Computed values

| compound | system | theory | remark | Bader charge of C (ground state) [e] | Bader charge of C (with the core hole, counting its charge) [e] | adsorbate's gain of Bader electrons with the core hole (which overstates the charge transfer) | range of the initial-state C 1s shifts over the like atoms (highest less lowest) [eV] |
|---|---|---|---|---|---|---|---|
| α-cristobalite SiO2(101) surface with 4.9 single silanol groups per nm² | C atom (in C3H11HfO3Si; bonded to 3 H and Si; one of 3 alike) of the adsorbed product of the step Hf-O-H* + SiMe3(NMe2) → Hf-O-SiMe3* + HNMe2 (earlier: HfCl4 binds at O-H and loses Cl as HCl, then H2O replaces the grafted group's Cl with OH, releasing HCl (three times)), surface coverage 0.61 nm⁻² | r2SCAN on r2SCAN+rVV10 geometries | the product may have lower forms | -0.72 | -1.39 | 0.07 | 0.29 |